With LDA, we obtain for Y-doped rutile TiO2 with 2 Y replacing Ti and 1 O vacancy per 8 formula units (single-domain (110) thin film coherent with MoO2, at 0 K and constant strain, energetically preferred among sampled configurations, C2 structure, axes a ≤ b of the rutile parent cell) (remark: the same calculation in r2SCAN+rVV10 missed its lab check; the rutile cell is partly reconstructed; functionals give different space groups; for one orientation of the dopants; undoped rutile TiO2 comes out much too soft) a smallest eigenvalue of the static dielectric tensor of 10.1, a principal static dielectric constant ε_2 (ε_1 ≤ ε_2 ≤ ε_3) of 24.3 and an ε_static (largest eigenvalue) of 73.4.
Calculations on an In atom (neighbours O at 2.06, 2.07, 2.16, 2.17 and 2.25 Å; nearest metal Ga at 2.91 Å; 6.5 Å from the defect) at an O vacancy (charge +1; the missing O was bonded to 2 In and 1 Ga; nearest metals In at 2.4 Å, In at 2.5 Å, Ga at 3.1 Å, Ga at 3.1 Å and In at 3.5 Å) in low-density a-InGaZnO4 model with ρ = 5.24 g·cm⁻³ with r²SCAN (remark: a learned potential made the glass; this form is never the stable one in HSE06) yield an atomic s spin population ρ_s in the PAW sphere of 0.004 electrons, a p-orbital spin population in the atom's PAW sphere of 0.002 electrons and a d-projected spin population within the atomic PAW sphere of 0.000 electrons.
With CCSD(T)//ωB97X-D3(BJ), we obtain for the gas-phase dissociative electron attachment e⁻ + In(NH2)3 → In(NH2)2⁻ + NH2 (remark: not checked against measurements) a thermodynamic energy threshold E_thr at 0 K of 1.21 eV.
With r2SCAN+rVV10, we obtain for vacancy-compensated Al-doped Pca2₁ ZrO2, Al on 12.5% of cation sites and vacancies on 3.12% of O sites (fully relaxed, single Zr28Al4O62 SQS) (remark: the polar phase is strongly distorted) an effective coordination number of aluminum of 5.1, a mean bond length of aluminum atoms of 1.892 Å, an effective coordination number of zirconium of 6.3, a mean bond length of zirconium atoms of 2.128 Å, an effective coordination number of oxygen of 3.1 and a mean bond length of oxygen atoms of 2.089 Å.
Calculations on the reaction SiOCH(CH3)2* → CH3CH(CH3)O* + Si* on Si-terminated C49-TiSi2(021) (axes a < c < b) with RPBE//rev-vdW-DF2 yield a reaction barrier measured from the adsorbed reactant of 1.02 eV.
Calculations on the reaction MoF6 → MoF5* + F* on OH-covered wurtzite CoO(0001) (5.7 bridging OH/nm²) as a model for the native oxide on Co (at a gas pressure of 10 Pa, in a 1.40 nm² simulation cell) with transition-state theory on HSE06-D3(BJ)//r2SCAN+rVV10 (remark: r2SCAN+rVV10 missed its lab check on sticking probabilities; a higher saddle may lie on the way; a lower path may exist; a structure isn't fully relaxed; its electronic state is in doubt; other bonds change too; the saddle may be that of another motion) yield a log10(k_−1/s⁻¹) for the reverse step at 250 °C of 9.1.
With optB88-vdW//r2SCAN+rVV10, we obtain for an inhibitor layer of diethyl disulfide (bound by Et2S2 → Et2S2*) on amorphous HfO2 with 6.7 OH/nm² (A = 1.19 nm² per cell) (remark: r2SCAN+rVV10 missed its lab check on layers' densities and losses; one more molecule would fit; one patch of a glass that a learned potential made; this layer may not form) a reaction energy per added molecule from 0 to 0.8 per nm² of -1.36 eV and a reaction energy per added molecule from 0.8 to 1.7 per nm² of -0.76 eV.
Calculations on an In atom (neighbours O at 2.05, 2.09, 2.12, 2.21 and 2.36 Å; nearest metal Ga at 3.34 Å; 2.26 Å from the defect) at an O vacancy (charge +1; the missing O was bonded to 3 In; nearest metals In at 1.9 Å, In at 2.2 Å, In at 2.3 Å, Ga at 3.0 Å and Zn at 3.1 Å) in amorphous 4:2:3 indium-gallium-zinc oxide with LAK on r2SCAN geometries (remark: a learned potential made the glass; it may ionize in a larger cell; this form is never the stable one in HSE06) yield an atomic s spin population ρ_s in the PAW sphere of 0.009 electrons, a p-orbital spin population in the atom's PAW sphere of 0.009 electrons and a d-projected spin population within the atomic PAW sphere of 0.006 electrons.
Calculations on gaseous Mg(EtCp) (name: (ethylcyclopentadienyl)magnesium) with binary-encounter-Bethe (BEB) theory on Hartree-Fock orbitals with an ωB97M-V threshold (remark: not checked against measurements) yield a Maxwellian-averaged ionization rate coefficient at an electron temperature of 2 eV of 2.1e-15 m³/s, a Maxwellian-averaged ionization rate coefficient at an electron temperature of 3 eV of 9.8e-15 m³/s, a Maxwellian-averaged ionization rate coefficient at an electron temperature of 5 eV of 4.2e-14 m³/s and a Maxwellian-averaged ionization rate coefficient at an electron temperature of 10 eV of 1.6e-13 m³/s.
Calculations on 2H-MoS2 (space group P63/mmc) with As replacing 2.08% of the S atoms (7.7×10²⁰ cm⁻³) (bulk layered material, ordered neutral dopants, lattice constants fixed at pristine r2SCAN+rVV10 values, SOC neglected) with HSE06 on r2SCAN+rVV10 geometries (remark: this method missed its lab check) yield a hole optical effective mass of 0.801 m_e and a Drude plasma frequency of 1.15 eV.
With harmonic transition-state theory on RPBE//rev-vdW-DF2, we obtain for the reaction Co(EtCp)* + O* → Co* + cyclo[C(CH2CH3)(O)CHCHCHCH]* on Co(0001) (remark: a lower path, on which other bonds change too, may exist) a log10 of the forward rate constant in s⁻¹ at 200 °C, per site at unit coverages of -15.9, a log10 of the forward rate constant in s⁻¹ at 300 °C, per site at unit coverages of -11.0, a log10 of the forward rate constant in s⁻¹ at 400 °C, per site at unit coverages of -7.5 and a log10 of the backward rate constant in site⁻¹ s⁻¹ at 300 °C and unit coverages of 5.5.
Calculations on a Mo cluster of 4 atoms on θ-TaN(0001) with the next N layer fully replaced by NH (before reaction with the surface) with PBEsol (remark: the same calculation in r2SCAN+rVV10 missed its lab check; rests on an intact structure that is metastable against reacting with the surface; an idealized termination) yield an energy of the heaped or upright form less the flat-lying form of -3.53 eV.
With r2SCAN-D4//PBE0-D3(BJ), we obtain for the gas-phase reaction Al(CH3O)Cl2 → AlCl2 + CH3O (remark: not checked against measurements) an enthalpy of reaction at 298 K of 438.8 kJ/mol.
Calculations on a Ti atom (bonded to 4 N, and to Ir of the surface) of intact adsorbed Ti(NMe2)4 on bare Ir(111) surface (areal coverage of 0.98 per square nanometer) with RPBE ΔSCF on r2SCAN+rVV10 geometries (remark: not checked against measurements; less sure for a transition metal in a compound) yield a core-level Ti 2p3/2 binding-energy shift (relative to Ti bonded to 4 N in gaseous Ti(NMe2)4, after adding the adsorbate-free surface's work function) of 0.07 eV.
Calculations on cyclo[CH(SiCl3)CHCHCHCH] adsorbate on the Si-terminated IrSi(011) facet (axes b < a < c) with detailed balance with unit sticking on r2SCAN+rVV10//rev-vdW-DF2 (remark: the same calculation in rev-vdW-DF2 missed its lab check on binding energies) yield a log10 k_des (s⁻¹) at 200 °C of -3.5, a log10 k_des (s⁻¹) at 300 °C of 0.5 and a log10 k_des (s⁻¹) at 400 °C of 3.2.
Calculations on the reaction O-H* + Ru(EtCp)2 → O-Ru(EtCp)* + EtCpH (Ru(EtCp)2 = bis(ethylcyclopentadienyl)ruthenium) at a full inhibitor layer of 3-hexyne (bound by hexyne + H* → C6H11*; 2.7 per nm²) on amorphous TiO2 with 4.1 OH/nm² (A = 1.46 nm² per cell) with r2SCAN+rVV10 (remark: not checked against measurements; an unconfirmed saddle; one patch of a glass that a learned potential made) yield a transition-state level, with the zero of energy at the separated reactants of 2.66 eV, an activation energy E_a referenced to the adsorbed state of 3.34 eV and a shift of the transition-state energy by the inhibitor, inhibited less uninhibited surface, each at its best site of 2.25 eV.